Simulation summary

bare Cu2O(111), ordered monolayer of the sulfonic acid C4H10O3S (R-SO3H → RSO3* + H*, R = butyl, H* on a surface anion) by r2SCAN+rVV10 on rev-vdW-DF2 geometries (remark: this kind of calculation missed its lab check; a non-stoichiometric surface may be more stable; at one density or more, not every molecule is bonded to the surface; at one density or more, protons moved, so the layer isn't quite the equation's product; at one density or more, includes a rearrangement of the surface) → coverage Γ with the lowest energy per adsorbed molecule (3.23 or 4.84) 3.23 molecules/nm²
loss of one F atom from adsorbed SiCl2F2 to the surface, forming SiCl2F* and F*, on Si-terminated CoSi2(111) by harmonic transition-state theory on r2SCAN+rVV10//rev-vdW-DF2 (remark: the same calculation in rev-vdW-DF2 missed its lab check on barriers) → base-10 logarithm of the forward reaction rate constant in s⁻¹ at 200 °C -0.2, base-10 logarithm of the forward reaction rate constant in s⁻¹ at 300 °C 2.0, base-10 logarithm of the forward reaction rate constant in s⁻¹ at 400 °C 3.5, log10 of the backward rate constant in site⁻¹ s⁻¹ at 300 °C and unit coverages -3.0, log₁₀ of the surface reaction probability per collision from the gas phase at 300 °C -11.5
amorphous SiO2 with 4.1 OH per nm², H2O adsorbed on a full inhibitor layer of methanesulfonic acid (bound by MeSO3H + OH* → CH3SO3* + H2O; 3.4 per nm²), 1.45 nm² cell by rev-vdW-DF2//r2SCAN+rVV10 (remark: r2SCAN+rVV10 missed its lab check on layers' densities and losses; one patch of a glass that a learned potential made; the slab has a lower form) → adsorption energy of the intact molecule, negative when bound -0.54 eV
gas-phase dissociation TiCp⁺ → Ti + Cp⁺ by ωB97M-V//ωB97X-D3(BJ) (remark: not checked against measurements; a ground state's spin is unsure) → dissociation energy at 0 K 6.29 eV
Si–N bond scission in Si(CH3)(OH)2-NHSiH3, a molecular model of SiCN, via acidic hydrolysis with H3O⁺ in water, 3 additional explicit H₂O, etchant at 1 mol L⁻¹, associative reaction path by PBE0-D3(BJ)/SMD//B3LYP-D4 (remark: this method missed its lab check; ωB97M-V's Si-N barriers are far below those from measured etch rates) → Δ‡G at 25 °C (greatest increase from the reactants or any preceding local minimum) 43.9 kJ mol⁻¹, base-10 logarithm of the per-bond Eyring rate in s⁻¹ at 25 °C and an etchant concentration of 1 mol L⁻¹ 5.1
TiN (100), bare, Mo(C6H6)2 adsorbed on a full inhibitor layer of acetylacetone (enol) (bound by Hacac → C5H7O2* + ½ H2; 3.4 per nm²), 1.78 nm² surface unit cell, gas-phase pressure of 10 Pa by transition-state theory on optB88-vdW//r2SCAN+rVV10 (remark: not checked against measurements; a structure isn't fully relaxed; its electronic state is in doubt; with estimated vibrations) → log10(θ) at adsorption-desorption equilibrium for the intact molecule, 250 °C, reactions ignored -6.2
wurtzite AlN co-doped with Ca (8.33% of cation sites) and V (4.17% of cation sites), relaxed lattice parameters and positions (zero stress), one Al42Ca4V2N48 SQS, no configurational averaging by r2SCAN+rVV10 → mean Born effective charge of Al, ⊥ c 2.59 e, average cc component of the Born effective charge tensor of Al 2.73 e, mean Born effective charge of Ca, ⊥ c 2.23 e, average cc component of the Born effective charge tensor of Ca 2.27 e, mean Born effective charge of V, ⊥ c 3.02 e, average cc component of the Born effective charge tensor of V 3.57 e
fluorinated monoclinic HfO2(-111), with 18.3 F per nm², surface Hf atom (bonded to 4 F and 4 O; 2.2 Å below the adsorbate-free surface's top heavy atom; one of 2 alike) beside reacted HfI4 (split into HfI3 (on F) and I (on Hf)), coverage 0.76 per nm² by PBEsol ΔSCF on r2SCAN+rVV10 geometries (remark: its lab check passed, but had no case like this; the surface is metastable, as it has a lower form; other products may be lower; less sure, as electrons probably drifted into a level that the hole pulls down; less sure for a transition metal in a compound) → ΔBE(Hf 4f7/2) vs. the substrate peak 1.07 eV
V_O defect in the interface region of Al2O3 on GaN(0001), N-face (000-1) GaN/a-Al2O3 interface 2, site 3.8 Å into the Al2O3, bonded to 4 Al by hybrid DFT (HSE06) (remark: one site in one model) → total spin moment in charge state 0 0.00 Bohr magnetons, shortest distance between Al atoms on opposite sides of the vacancy, charge state 0 2.76 angstrom
unsupported 6-cation-layer Hf0.5Zr0.5O2 (010) slab cleaved from the antipolar Pbca phase, layered order with alternate Hf and Zr planes, 10.0 × 5.2 × 5.1 Å reference cell for indices, +1.5% biaxial lattice strain, no surface passivation by r2SCAN+rVV10 (remark: not checked against measurements) → cation sublattice layer spacing L1–L2 (L1 at the face with the higher vacuum level E_vac) 2.494 angstrom, cation sublattice layer spacing L2–L3 (L1 at the face with the higher vacuum level E_vac) 2.605 angstrom, cation sublattice layer spacing L3–L4 (L1 at the face with the higher vacuum level E_vac) 2.601 angstrom, cation sublattice layer spacing L4–L5 (L1 at the face with the higher vacuum level E_vac) 2.606 angstrom, cation sublattice layer spacing L5–L6 (L1 at the face with the higher vacuum level E_vac) 2.480 angstrom
a-InGaZnO4 (cooling rate 3 K/ps), O atom (bonded to 1 In and 3 Zn; 3.48 Å from the defect) at interstitial H (charge +1; as a hydroxyl; nearest metals Zn at 2.4 Å, In at 2.6 Å, In at 2.7 Å, Zn at 2.9 Å and Zn at 3.0 Å) by LAK on r2SCAN geometries (remark: such values missed their lab check; a learned potential made the glass) → ¹⁷O C_Q -1.58 MHz
amorphous phase of In-Ga-Zn-O with 5:1:6 cation stoichiometry, O atom (bonded to 2 In and 2 Zn; 3.50 Å from the defect) at an O vacancy (charge +2; the missing O was bonded to 2 In and 2 Zn; nearest metals Zn at 2.3 Å, In at 2.4 Å, Zn at 2.5 Å, In at 2.6 Å and Zn at 3.0 Å) by DFT (r2SCAN) (remark: such values missed their lab check; a learned potential made the glass; the sign means little, as η is near 1) → ¹⁷O C_Q -2.82 MHz, quadrupole asymmetry parameter η 0.92
reaction of H3PO4 with In(OH)2(H2O)–NH2 (model compound for InN) that cleaves the In–N linkage in aqueous solution, microsolvated by 3 extra waters, 1 mol/L etchant, metal binds the entering ligand first by r2SCAN-D4/SMD//B3LYP-D4 (remark: this method missed its lab check; includes the metal's uptake of water; the metal may hold too few waters) → G_rel of the reactant complex (RC) at 25 °C, with the infinitely separated reactants set to zero -49.7 kJ mol⁻¹, ΔG of TS1 for In-O bond formation at 25 °C with respect to the separate reactants -42.9 kJ mol⁻¹, free energy at 25 °C of the intermediate with the bond unbroken and a new non-aqua ligand on the metal centre, relative to the isolated reactants -85.5 kJ mol⁻¹, free energy of the second transition state (In–N bond breaking) relative to the isolated reactants at 25 °C -23.6 kJ mol⁻¹, ΔG of the product complex vs. separated reactants (25 °C) -62.5 kJ mol⁻¹
Pca2₁ ZrO2, (101) thin film under +3% epitaxial strain, equal biaxial, single-domain, Cartesian 1 along the longest lattice vector, 3 along +P with fluorite as the zero of polarization by DFT-PBEsol (remark: not checked against measurements) → elastic stiffness constant C11 222 GPa, elastic stiffness constant C22 343 GPa, elastic stiffness constant C33 342 GPa, elastic stiffness constant C23 93 GPa, elastic stiffness constant C13 52 GPa, elastic stiffness constant C12 48 GPa
gaseous InEt2, name: diethylindium by PBE0-D3(BJ)//ωB97X-D3(BJ) (remark: not checked against measurements) → vertical IE 6.57 eV, adiabatic ionisation energy 5.65 eV, vertical electron affinity 0.76 eV, electron affinity E(optimized neutral) − E(optimized anion) 1.18 eV, anion vertical detachment energy 1.38 eV
wurtzite ZnO doped with 33.3% Mg on the cation sites, (0001) film with εxx = εyy = -1% in the film plane, one Zn32Mg16O48 SQS supercell, all dipoles reversed together via the layered hexagonal structure by r2SCAN+rVV10 → transition-state volume per cation 21.22 Å³, c/a (TS) 1.487, calculated E_gap (at the transition state) 2.33 eV